Simulation summary

DFT-PBEsol predicts that the (001) surface of NaSnF2Cl (space group P21/m) (7.7 Å film) has an EA of 2.45 eV. r2SCAN+rVV10 gives Pb at the Li position (Pb_Li) in lithium scandium titanium oxide LiScTi₂O₆ (space group Pmc2₁) (1 out of 4) (remark: doubtful: it includes the strain energy of another functional's geometry) a substitution energy of 4.33 eV. HSEsol gives the (101̄0) facet of intermetallic Mg₃Pt₂PdGa₃ (space group P6̄2m) (6.0 Å slab) (remark: doubtful) a work function Φ of 3.91 eV. DFT-PBEsol gives a 2D form of NbMo₂SSe₅ a density of states N(E) averaged over approximately E_F ± 0.4 eV of 0.407 states/eV per atom. SOGGA predicts that the neutral Lu self-interstitial (Luᵢ) in lutetium aluminum oxide Lu₃AlO₆ (space group R3̄) (simulation box of 40 atoms) has a net spin magnetisation per cell of 1 μB and a maximum spin magnetic moment on a single atom of 0.283 μB. PET-OMat-S (machine-learned potential) predicts that intermetallic Ni₄PdAl₃ (space group P4/mmm) has a V/N of 12.3 Å³ per atom. DFT-r2SCAN predicts that a neutral Zn vacancy in La2NiZnO6 (space group C2/m) (40-atom cell) has a calculated largest energy gap near the Fermi level of 1.121 eV and a calculated ε(lowest unoccupied) − ε(highest occupied) of 0.000 eV. DFT-HSE06 gives S at the Te position (S_Te) (4-fold site) in vanadium silver telluride V₄AgTe₈ (space group I4̄m2) (1 out of 16) (remark: doubtful: the cell isn't fully relaxed) a density of states N(E) averaged over approximately E_F ± 0.4 eV of 0.303 states/eV per atom, an electron spin polarization in an energy window around E_F of 12.14 %, a net spin magnetisation per cell of 14.11 μB and a maximum spin magnetic moment on a single atom of 2.066 μB. DFT-r2SCAN predicts that the (100) facet of SrSbO₂Cl (space group Cmcm) (5.6 Å slab) has an IP of 6.41 eV. DFT-HSE06 predicts that the (101) facet of ordered Sc₀.₅Al₀.₅N (space group P4/nmm) (11.5 Å slab) has an EA of 2.54 eV. HISS gives the (010) surface of SrAg2Te2 (space group C2/c) (8.8 Å film) (remark: doubtful: it includes the strain energy of another functional's geometry) a surface energy per unit area of 0.50 J/m^2. DFT-r2SCAN gives intermetallic BaNiSn (space group P2₁3) a lattice constant a of 6.937 Å, a theoretical density of 6.263 g/cm^3, a mean nearest-neighbour (NN) spacing of 2.689 Å and a closest atom–atom distance of 2.493 Å. DFT-r2SCAN gives a neutral Cu-on-Sc antisite in Sc2ZrCoCu2Al3 (space group Amm2) (36-atom cell) an average outward displacement of the defect's nearest neighbors of -0.045 Å and a largest displacement magnitude among host-lattice atoms of 0.141 Å. DFT-r2SCAN predicts that the neutral P self-interstitial (Pᵢ) in InAl₃PAs₃ (space group Pm) (simulation box of 32 atoms) has a largest displacement magnitude among host-lattice atoms of 0.784 Å. SevenNet-l3i5 (machine-learned potential) gives Br at the F position (Br_F) (6-fold site) in rubidium palladium fluoride Rb₂PdF₅ (space group P4/mmm) (1 out of 20) a substitution energy of 2.28 eV. DFT-HSE06 gives the (112̄0) facet of francium ruthenium fluoride FrRuF₆ (space group R3̄m) (8.1 Å slab) an EA of 5.69 eV.